DFT results

Within B2GP-PLYP-D3(BJ)//ωB97X-D3(BJ), the gas-phase dissociation HN3 → NNN + H (parent molecule: hydrazoic acid) (remark: not checked against measurements) is found to have a bond dissociation energy at 0 K of 3.83 eV.
Within DFT (r2SCAN), H interstitial near the amorphous HfO2/amorphous In2O3 interface (site in a-HfO2 at 0.5 Å from interface no. 2, bound to 1 O in the +1 state and to 2 In in the -1 state, Fermi energy at the a-In2O3 valence band edge, vs. H2 molecules) (remark: one site in one model; not checked against measurements) is found to have a formation energy (charge 0) of 2.47 eV.
Within RPBE ΔSCF on r2SCAN+rVV10 geometries, a C atom (bonded to 3 H and O) of intact adsorbed MeOH on NiAl(110) (clean surface) (coverage = 1.08/nm2) (remark: its lab check passed, but had no case like this) is found to have a core-level C 1s binding energy (from the Fermi level, calibrated to one measured line) of 286.79 eV.
B at the Ir(111)/bcc Ta(110) coincidence interface (most stable solute site, one solute atom every 0.77 nm², 6:5 match of surface cells, rotated 19.5°, Ta strained 0.8% and -1.3% in-plane) was studied in DFT (r2SCAN) (remark: an idealized interface, with no sites tried inside the Ta), where its shortest B-Ir distance from the solute equals 2.00 Å, its shortest B-Ta distance from the solute equals 2.21 Å, its Bader charge of the B solute equals -0.31 e and its Voronoi volume of the B solute equals 10.2 Å³.
the first transition state in the aqueous cleavage of the Si-N bond of SiF2-NH in the ring SiF2NH(SiH2NH)2 (a cluster model of silicon nitride) by HF with H3O⁺ (3 further explicit waters, etchant at 1 mol/L, its parts already together, associative path; at this point: Si-F forms and H transfer) was studied in ωB97M-V/SMD//B3LYP-D4, where its Si-N Wiberg bond order (bond to the leaving group) equals 0.79, its intrinsic atomic orbital charge on the central Si equals 1.98 e, its intrinsic atomic orbital charge on the leaving N equals -1.21 e and its Si-F Wiberg bond order (forming bond) equals 0.04.
the reaction CH3NH2* → CH2NH2* + H* on Si-terminated ZrSi2(021) (axes c < a < b) was studied in rev-vdW-DF2, where its C-H distance in the transition state (breaking bond) equals 1.68 Å, its magnitude of the transition state's imaginary frequency (rigid slab) equals 917 cm-1, its net Bader charge on the adsorbate in the transition state equals -0.68 e and its zero-point correction to the forward barrier equals -0.19 eV.
Within rev-vdW-DF2 on r2SCAN+rVV10 geometries, the reaction Hf-O + H2 → Hf-H + H-O of one molecule with one Hf-O bond in HfSiO4 in non-crystalline form (minimum from a search over such bonds) (remark: the same calculation in r2SCAN+rVV10 missed its lab check on reaction energies; a learned potential made the glass; the search is unsure in glasses with a metal; the attacked bond doesn't fully break) is found to have a reaction energy (from the free gas and the empty glass, negative if favourable) of 0.23 eV.
Within harmonic transition-state theory on RPBE//rev-vdW-DF2, the reaction Mo(N(CH3)2)* + H* → Mo* + HN(CH3)2* on Mo/N-terminated β-Mo2N(001) (remark: the saddle is only one stage's, and another may be higher; DFT didn't follow the whole path) is found to have a log10 of the forward rate constant in s⁻¹ (200 °C, per site at unit coverages) of 0.9, a log10 of the forward rate constant in s⁻¹ (300 °C, per site at unit coverages) of 3.2, a log10 of the forward rate constant in s⁻¹ (400 °C, per site at unit coverages) of 4.8 and a log10 of the backward rate constant in s⁻¹ (300 °C, per site at unit coverages) of 8.4.
Within r2SCAN-D4//PBE0-D3(BJ), the gas-phase reaction SiCl2(NH3) → SiCl2 + NH3 (remark: not checked against measurements) is found to have a bond dissociation enthalpy at 298 K of 92.3 kJ/mol.
Within RPBE//rev-vdW-DF2, the decomposition of adsorbed CHCHCH to adsorbed C2H2 and CH over Ni/Si-terminated NiSi(111) with 13.0 preadsorbed silicon atoms per square nanometer (lateral cell area: 1.16 nm²) is found to have an activation barrier from the adsorbed reactant of 1.81 eV, a reverse activation barrier from the separately adsorbed products of 1.35 eV and an energy of the transition state less that on the clean surface, both relative to the gas of 0.38 eV.
Within hybrid DFT (HSE06), near-interfacial oxygen vacancy in the Al2O3/GaN(0001) system (0.8 Å into the amorphous Al2O3 from interface 1, the Ga face, (0001), of GaN against Al2O3, at a site bonded to 2 Al + 1 Ga, Fermi level at the VBM of GaN, against O2 molecules) (remark: one site in one model; not checked against measurements) is found to have a formation energy (charge +1) of 3.34 eV and a formation energy (charge 0) of 5.16 eV.
the gas-phase ion-pair formation e⁻ + Te(NMe2)2 → Te(NMe2)⁺ + NMe2⁻ + e⁻ was studied in CCSD(T)//ωB97X-D3(BJ) (remark: not checked against measurements), where its thermochemical threshold energy at 0 K equals 8.68 eV.
a V_O filled by two H in amorphous In-Zn-O, In:Zn = 1:1 (averaged across sites) was studied in HSE06 (relaxed in HSE06) + transition-state theory with r2SCAN prefactors (remark: a learned potential made the glass; not checked against measurements; a larger cell would probably lower r2SCAN's barrier at most sites), where its log10 of the lowest-barrier hop's rate per second (charge 0, from two H on metals to one H on metal and a hydroxyl, at 100 °C) equals -0.3, its log10 of the lowest-barrier hop's rate per second (charge 0, from two H on metals to one H on metal and a hydroxyl, at 250 °C) equals 3.4 and its log10 of the lowest-barrier hop's rate per second (charge 0, from two H on metals to one H on metal and a hydroxyl, at 400 °C) equals 5.6.
Within DFT (r2SCAN), an In atom (bonded to 5 O; to 6 O without the defect; 2.41 Å from the defect) at an O vacancy holding one H (charge +1; as H on metal; the missing O was bonded to 2 In and 1 Ga; nearest metals Ga at 1.9 Å, In at 2.0 Å, In at 2.4 Å, Ga at 3.3 Å and Zn at 3.4 Å) in amorphous InGaZnO4 cooled from the melt at 3 K/ps (remark: such values missed their lab check, which had only other elements; a learned potential made the glass) is found to have a quadrupole coupling C_Q of ¹¹⁵In of -344 MHz and a field-gradient asymmetry η of 0.76.
Within DFT (PBEsol), the band of the Si-Cl stretch of Cl bonded to Si (mixed with the motion of the slab's own bonds; one mode per cell) at the reacting site before the step Cl* + H* → HCl(g) (with both atoms from the first of two neighbouring top atoms that aren't dimerised (SiH-Cl and SiH-H); each site atom also has an outer H) on otherwise H-covered Si(001)-2×1 (2.4 nm² cell) (remark: not checked against measurements) is found to have an infrared intensity (per cell, field normal to the surface) of 21 km/mol.
Within optB88-vdW//rev-vdW-DF2, the reaction Ti(N(CH3)2)2(NH)* → Ti(N(CH3)2)2N* + H* on N/Ti-terminated TiN(100) (remark: this method puts whole depositions too far uphill) is found to have a reaction energy (each species adsorbed separately) of 0.48 eV.